Calculated properties

ordered CsBa$_{1.5}$Sr$_{1.5}$ (R3m); AM05; formation energy 0.12 eV atom⁻¹
Cd3Zn3C2Se2 (Cmm2); PET-MAD-S 1.6 (machine-learned potential); formation energy 0.25 eV atom⁻¹